r2SCAN gives Ba3MoOSe4 (P4/mmm, no. 123) a magnetic moment per atom of 0.0 μ_B/atom.

r2SCAN gives PdTe2 (Fd-3m, no. 227) a modulus of rigidity (G) of 10 GPa and a tensile modulus of 26 GPa.

r2SCAN+rVV10 predicts that PSe3Y (Pc, no. 7) has a ΔH_f of -1.1 eV/atom.

r2SCAN gives the Cr2Ge2HfTi(10-12) surface (P-62m, no. 189) a surface formation energy of 2.0 J m⁻².